PuPbAgCl$_6$ (P4$_2$nm, no. 102) was studied in r2SCAN+U, where its avg. Bader vol. (Ag) equals 20.2 Å³, its avg. Bader vol. (Pb) equals 24.6 Å³, its avg. Bader vol. (Pu) equals 20.9 Å³ and its avg. Bader vol. (Cl) equals 33.7 Å³.

Co$_2$ZrB$_2$ (I4/mmm, no. 139) was studied in r2SCAN, where its abs. cross section per particle volume (small sphere in water, 400–700 nm) equals 19 μm²/μm³ and its abs. cross section per particle volume (small sphere in water, 700–1350 nm) equals 4.3 μm²/μm³.

Al$_4$InCuSe$_8$ (C2, no. 5) was studied in r2SCAN, where its elastic constant C$_{44}$ equals 35.3 GPa, its elastic constant C$_{55}$ equals 16.3 GPa, its elastic constant C$_{66}$ equals 35.3 GPa, its elastic constant C$_{15}$ equals 1.0 GPa, its elastic constant C$_{25}$ equals -0.1 GPa and its elastic constant C$_{35}$ equals -1.0 GPa.

SnBa$_2$Se$_3$F$_2$ (Pnma, no. 62) was studied in r2SCAN + SOC, where its valence-band spin splitting Δ$_v$ equals 0.00 meV, its linear-in-k valence-band spin-splitting parameter equals 0.00 eV Å, its energy separation of the spin-split conduction bands equals 0.00 meV and its k-linear conduction-band spin-splitting coefficient equals 0.00 eV Å.